Calculated properties

With HSE06+D3(BJ), we obtain for O at an interstitial site near the interface between the WS<sub>2</sub> monolayer and its amorphous HfO<sub>2</sub> overlayer (0.1 Å into the monolayer WS2 from interface 1, bonded to 1 S at charge 0, bonded to 1 H + 1 Hf at charge -2) (remark: one site in one model; a metastable level; this method missed its lab check) an E<sub>t</sub> − E<sub>V</sub> (0/-1, ML WS<sub>2</sub>) of 1.94 eV, a depth of the (0/-1) trap level below the conduction band edge of monolayer WS<sub>2</sub> of 0.13 eV, a trap energy E<sub>T</sub> − E<sub>V</sub> for the 0/-1 transition, with respect to the a-HfO<sub>2</sub> valence band of 3.20 eV and an E<sub>c</sub> − E(0/-1), amorphous HfO<sub>2</sub> of 2.36 eV.